DFT results

r2SCAN run on Ra2SrHf3O9 in Fmmm finished: bulk modulus (K) = 164 GPa, elastic shear modulus = 104 GPa, Young's modulus = 257 GPa